Computed values

| compound | symmetry | system | theory | remark | result |
|---|---|---|---|---|---|
| a-In–Ga–Zn–O with cation ratio In:Ga:Zn = 2:1:3 | - | O atom (bonded to 2 In, 1 Ga and 1 Zn; 3.47 Å from the defect) at interstitial H (charge -1; as H on metal; nearest metals Zn at 1.6 Å, Zn at 1.7 Å, Zn at 2.8 Å, Zn at 2.8 Å and Ga at 3.0 Å) | DFT (r2SCAN) | not checked against measurements; a learned potential made the glass; usually not the lowest form at this charge; without the cell's charged background, about 0.2 eV higher per unit of positive charge; with the core hole its sign may differ | initial-state O 1s core-level binding energy shift relative to the O average in the defect-free film 0.29 eV; O 1s binding energy shift in the initial-state approximation, relative to the same atom without the defect -0.02 eV |
| InGaZnO4 (R3m) with La on 6.25% of the Ga sites (7.7×10²⁰ cm⁻³) | - | crystal with Ga and Zn in separate layers, periodic array of neutral dopants, at the undoped r2SCAN lattice, site symmetry 3m | DFT (r2SCAN) | not checked against measurements | average La nearest-neighbor distance 2.262 angstrom; shortest La nearest-neighbor distance 2.237 angstrom; longest bond distance from La to its first coordination shell 2.313 angstrom; off-site displacement of the lanthanum atom 0.09 angstrom; average nearest-neighbor distance of the replaced atom in the undoped crystal 1.932 angstrom |
| bare Mo(110) surface | - | C atom (in CH3Zn; bonded to 3 H and Zn) of reacted ZnMe2 (split into CH3Zn (on Mo) and CH3 (on Mo)), coverage 0.89 per nm² | r2SCAN ΔSCF on r2SCAN+rVV10 geometries | not checked against measurements; other products may be lower | initial-state part of the C 1s shift (relative to C bonded to 3 H and Zn in gaseous ZnMe2, after adding the adsorbate-free surface's work function) 0.24 eV |
| a-In–Ga–Zn–O with cation ratio In:Ga:Zn = 5:1:6 | - | O atom (bonded to 4 In at 2.13 to 2.38 Å), defect-free, quenched sample 6 | LAK on r2SCAN geometries | such values missed their lab check; a learned potential made the glass | ¹⁷O quadrupolar coupling constant C_Q -2.22 MHz |
| bulk LaCl3 | P63/m | etch reaction LaCl3(s) + iPrOH(g) → LaCl2(OiPr)(g) + HCl(g) | rev-vdW-DF2//r2SCAN+rVV10 | only r2SCAN+rVV10 has a lab check's verdict | net reaction energy per atom removed 3.51 eV |
| α-Al2O3 | - | complex formed by substitutional C on the O site and substitutional C on the O site, charge +1, spin 1/2, about C1 symmetry, nucleus: Al with 5 O at 1.86 to 1.98 Å and 1 C at 2.04 Å, 2.04 Å from the atom with the most spin | r2SCAN on HSE06 geometries | the isotropic part lacks core polarization | ²⁷Al isotropic hyperfine coupling constant 67.2 MHz; ²⁷Al dipolar hyperfine coupling b (A_∥ = a_iso + 2b) 5.29 MHz |
| alpha-GaN | - | complex formed by substitutional Al on the Ga site and substitutional Ca on the Ga site, charge +1, spin 1, about C1 symmetry, nucleus: Ga with 4 N at 1.92 to 1.96 Å, 1.96 Å from the atom with the most spin, mean of 2 alike | PBEsol on HSE06 geometries | - | ⁶⁹Ga quadrupolar coupling constant C_Q 13.1 MHz; Voronoi spin population of the atom -0.001 electrons |
| amorphous indium gallium oxide with an atomic In:Ga ratio of 1:1 | - | Ga atom (bonded to 4 O; 2.84 Å from the defect) at an O vacancy (charge +2; the missing O was bonded to 1 In and 2 Ga; nearest metals Ga at 2.2 Å, Ga at 2.3 Å, In at 2.5 Å, Ga at 2.8 Å and Ga at 3.6 Å) | LAK on r2SCAN geometries | such values missed their lab check; a learned potential made the glass | gallium-71 quadrupolar coupling C_Q 8.0 MHz |
| surface reaction Ir(acac)(CO)2* -> Ir(acac)(CO)* + CO* on the (211) surface of Ir precovered with 6.6 CH3 per nm² | - | 1.82 nm² cell, acac: acetylacetonate | rev-vdW-DF2 | - | length of the breaking Ir-C bond in the transition state 2.40 angstrom; imaginary frequency of the transition state (magnitude, rigid slab) 123 1/cm; q_ads(TS), net Bader charge -0.56 e; E_ZPE(TS) − E_ZPE(IS) -0.02 eV |
| wurtzite ZnO | P63mc | Re on Zn's site, charge +2, spin 3/2, about Cs symmetry, nucleus: Zn with 4 O at 1.94 to 1.99 Å, 3.55 Å from the atom with the most spin, mean of 2 alike | r2SCAN on HSE06 geometries | - | quadrupole coupling constant of ⁶⁷Zn 13.8 MHz; Voronoi spin population of the atom 0.018 electrons |
| outward diffusion of N at the Ti(0001) surface | - | 1.9 N atoms/nm², from its most stable site 2.15 to 4.3 Å deep to that up to 2.15 Å deep | r2SCAN+rVV10 on rescaled rev-vdW-DF2 geometries | the same calculation in rev-vdW-DF2 missed its lab check; magnetic, but relaxed without spin | overall barrier height excluding zero-point energy 2.37 eV |
| IrAl | Pm-3m | Cu migration by the vacancy mechanism, on Ir's site, paired with a vacancy of Ir | DFT (r2SCAN) | - | Bader atomic charge of copper in the transition-state configuration -0.90 e; magnetic moment of Cu at the transition state 0 μ_B; relaxation volume at the saddle point 0.9 Å^3; minimum Cu-Al distance at the transition state 2.32 angstrom; minimum Cu-Ir distance at the transition state 2.72 angstrom |
| a-In–Ga–Zn–O with cation ratio In:Ga:Zn = 2:3:1 | - | O atom (bonded to 1 In and 2 Ga; 3.55 Å from the defect) at interstitial H (charge -1; as a hydroxyl; nearest metals Ga at 2.3 Å, Ga at 2.4 Å, In at 2.7 Å, In at 2.8 Å and In at 3.0 Å) | LAK on r2SCAN geometries | such values missed their lab check; a learned potential made the glass; metals trap two of the electrons, and in HSE06 such forms are almost never as stable as charge +1; includes a lasting rearrangement of the glass | ¹⁷O quadrupolar coupling constant C_Q 4.12 MHz |
| clean (-111)-oriented monoclinic HfO2 surface | - | Zr atom (bonded to 4 N, and to 2 O of the surface) of intact adsorbed Zr(NMe2)4, coverage 0.76 per nm² | PBEsol ΔSCF on r2SCAN+rVV10 geometries | its lab check passed, but had no case like this; its calibration, in a metal, may not carry over; less sure for a transition metal in a compound | Zr 3d5/2 binding energy (referenced to the vacuum level of the adsorbate-free surface, calibrated to one measured line) 185.49 eV |
| gas-phase reaction Mo(CO)5(PF3) → Mo(CO)5 + PF3 | - | - | a collision-limit estimate on CCSD(T)//PBE0-D3(BJ) | not checked against measurements | upper bound on log10(k∞/s⁻¹) at 200 °C 0.9; upper bound on log10(k∞/s⁻¹) at 300 °C 4.1; upper bound on log10(k∞/s⁻¹) at 400 °C 6.2 |
| gaseous Ir(Me-amd)(CO) | - | name: carbonyl(N,N'-dimethylacetamidinato)iridium | G0W0@ωB97X-D3(BJ)//ωB97X-D3(BJ) | not checked against measurements | binding energy of the occupied level numbered 19 from the HOMO, degenerate sets counted once 23.4 eV; binding energy of the occupied level numbered 20 from the HOMO, degenerate sets counted once 24.2 eV; binding energy of the occupied level numbered 21 from the HOMO, degenerate sets counted once 26.9 eV; binding energy of the occupied level numbered 22 from the HOMO, degenerate sets counted once 29.6 eV; binding energy of the occupied level numbered 23 from the HOMO, degenerate sets counted once 33.3 eV |
| (0001) surface of β-Si3N4 bearing 6.0 NH2 and 6.0 NH per square nanometer | - | band of the N-H stretch of hydrogen-bonded NH2 bonded to Si (one mode per cell) at the reacting site before the step N-HfCl(NH2)2* + NH3 → N-Hf(NH2)3* + HCl (earlier: HfCl4 binds at N-H and loses Cl as HCl, then NH3 replaces the grafted group's Cl with NH2, releasing HCl (twice)), 1.5 nm² cell | r2SCAN+rVV10 | such values missed their lab check in r2SCAN+rVV10; rough for a hydrogen-bonded group | fundamental frequency in the Morse oscillator model 3081 1/cm |
| post-reaction complex of the gas-phase protolysis TaH3Br2 + H2 → TaH4Br + HBr | - | singlet | ωB97X-D3(BJ) | - | distance between the H and Br atoms that become bonded in the reaction 1.43 angstrom; Mayer bond index of the H-Br bond that the reaction creates 0.94 |
| Lu–Pb pair (neutral atoms, isolated) | - | lowest electronic state found, relative to the separate atoms | scalar-relativistic MP2 | not checked against measurements | pair interaction energy at an interatomic distance of 1 Å 328.0 eV; pair interaction energy at an interatomic distance of 1.1 Å 210.2 eV |
| a-In–Ga–Zn–O with cation ratio In:Ga:Zn = 3:1:2 | - | O atom (neighbours Zn at 1.95 Å (which has 4 O), In at 2.13 Å (5 O), In at 2.16 Å (5 O), In at 2.17 Å (6 O); 2.59 Å from the defect) at an O vacancy (charge 0; the missing O was bonded to 4 In; nearest metals In at 2.0 Å, In at 2.1 Å, In at 2.2 Å, In at 2.6 Å and Ga at 3.5 Å) | r2SCAN with half a core hole | such values missed their lab check; a learned potential made the glass; includes a lasting rearrangement of the glass | O K-edge XANES onset shift (same atom, with defect minus without) -0.53 eV; O K-edge XANES centroid shift (same atom, with defect minus without) -0.09 eV |
| a-In–Ga–Zn–O with cation ratio In:Ga:Zn = 4:1:1 | - | O atom (bonded to 2 In, 1 Ga and 1 Zn; 3.35 Å from the defect) at interstitial H (charge +1; as a hydroxyl; nearest metals Ga at 2.7 Å, Ga at 2.7 Å, In at 2.8 Å, In at 2.8 Å and In at 3.0 Å) | DFT (r2SCAN) | not checked against measurements; a learned potential made the glass; without the cell's charged background, about 0.2 eV higher per unit of positive charge; with the core hole its sign may differ | initial-state O 1s core-level binding energy shift relative to the O average in the defect-free film 0.52 eV; O 1s binding energy shift in the initial-state approximation, relative to the same atom without the defect 0.44 eV |
| otherwise clean GaAs(111)A-2×2 | - | reaction H2(g) + CH3* → H* + CH4(g) (exchange with a surface group; the molecule's H atom bonds to the surface group's C atom, and the rest of the molecule stays on the surface) at a surface Ga atom, a neighbouring As bears H, 1.66 nm² cell | r2SCAN+rVV10 | - | Bader net atomic charge on the reacting C atom, transition state -0.42 e |
| tetragonal (P42/nmc) ZrO2 co-doped with 6.25 at.% Mg and 12.5 at.% Nb (cation basis) | - | stress-free, one quasi-random Zr26Nb4Mg2O64 cell | HSE06 on r2SCAN+rVV10 geometries | the same calculation in r2SCAN+rVV10 missed its lab check | relative energy (polar Pca2_1 phase = 0) 22.5 meV per formula unit |
| (0001)-oriented hexagonal La2O3 with a hydroxylated surface carrying 10.0 OH sites per nm² | - | O atom (in C5H7O2; bonded to C, and to La of the surface) of reacted acetylacetone (enol) (split into C5H7O2 (on La) and H (on O)), coverage 0.83 per nm² | r2SCAN ΔSCF on r2SCAN+rVV10 geometries | its lab check passed, but had no case like this; one of several forms of this termination; the surface is metastable, as it has a lower form; the substrate's O line converged slowly; other products may be lower | initial-state component of the O 1s binding energy shift with respect to the substrate line 1.92 eV |
| cleavage of the Zn-O bond of a Zn(OH)(H2O)2-OIn(OH)2(H2O) model cluster (oxide of In, Ga, Zn or Sn, e.g. IGZO, ITO) by oxalic acid in water | - | 3 further explicit waters, etchant at 1 mol/L, a path on which the metal first binds the new group | PBE0-D3(BJ)/SMD//B3LYP-D4 | this method missed its lab check; the change with temperature is unreliable; the metal has fewer neighbors than in many solids, so may react far more easily than its film; the metal may hold too few waters; ωB97M-V's barriers on metals are below measured ones; forms with a further bridge, which can be much lower, were left out | lg(k/s⁻¹) per bond from Eyring theory at 80 °C and c(etchant) = 1 mol/L 8.1 |
| amorphous Si2N2O | - | reaction Si-N + H2S → Si-SH + H-N of one molecule with one Si-N bond, at one 1.73 Å bond picked as typical, with the attacked Si bonded to 1 O and 3 N, and the leaving N to 3 Si at angles of 108° and 111° to the bond, with the molecule beside it, before it reacts | r2SCAN+rVV10 | a learned potential made the glass | d(Si–N) between the attacked and leaving atoms 1.73 angstrom; distance of the molecule's sulfur atom from the attacked silicon atom 4.88 angstrom; S–H distance (S from the molecule, H the transferred atom) 1.34 angstrom; leaving N–transferred H separation 4.79 angstrom |
| silicon-doped GaAlAs2 (P-4m2) containing 3.4×10²⁰ cm⁻³ of substitutional Si_Ga (3.12% of that sublattice) | - | ordered alloy, periodic array of neutral dopants, at the undoped r2SCAN lattice, no spin-orbit coupling | DFT (r2SCAN) | the same calculation in HSE06 missed its lab check | Burstein–Moss shift ΔE_BM (undoped host, rigid bands, same electron concentration) 0.312 eV; electron effective mass from the plasma frequency (undoped host, rigid bands, same n) 0.277 m₀; bare plasma energy for the same number of electrons in the rigid bands of the undoped host 1.31 eV |
| Pr-doped, O-deficient tetragonal Hf0.5Zr0.5O2 (P42/nmc) with Pr on 12.5% of cation sites and compensating vacancies on 3.12% of O sites | - | stress-free, one quasi-random Hf14Zr14Pr4O62 cell | r2SCAN+rVV10 | not checked against measurements; the tetragonal cell is distorted, and is tetragonal only on average | shortest axis of the pseudocubic unit cell 5.137 angstrom; intermediate pseudocubic lattice constant 5.140 angstrom; longest cell edge in the pseudocubic setting 5.181 angstrom |
| a-In–Ga–Zn–O with cation ratio In:Ga:Zn = 3:1:1 | - | O atom (bonded to 1 In, 1 Ga and 2 Zn; 3.43 Å from the defect) at interstitial H (charge +1; as a hydroxyl; nearest metals Ga at 2.4 Å, Zn at 2.4 Å, Zn at 2.7 Å, In at 3.0 Å and In at 3.2 Å) | LAK on r2SCAN geometries | such values missed their lab check; a learned potential made the glass | ¹⁷O quadrupolar coupling constant C_Q -1.80 MHz |
| diamond (C) | - | Sn–vacancy pair, net spin 1 μB at charge +1 and 2 μB at charge 0 | HISS | such barriers missed their lab check, and real ones can be far lower | Marcus-theory energy barrier to hole capture, initial charge 0 1.95 eV |
| reaction Al(N(CH3)3)* → Al* + N(CH3)3* on Al/Cu-terminated η2-CuAl(001) (axes b < c < a) | - | - | harmonic transition-state theory on rev-vdW-DF2 | this method missed its lab check on barriers | log10 of the rate constant of the forward reaction in s⁻¹ at 200 °C 6.1; log10 of the rate constant of the forward reaction in s⁻¹ at 300 °C 7.3; log10 of the rate constant of the forward reaction in s⁻¹ at 400 °C 8.3; log10 of the reverse reaction rate per site in s⁻¹ at unit coverages and 300 °C 6.5 |
| orthorhombic TiSi2 | Cmcm | substitutional Ir on the Ti site, rich limits set by the pure elements or spontaneous vacancies, ignoring other compounds | optB86b-vdW on r2SCAN geometries | not checked against measurements | solution energy of Ir under Ti-rich conditions, relative to bulk Ir 2.41 eV; solution energy of Ir under Si-rich conditions, relative to bulk Ir 0.71 eV |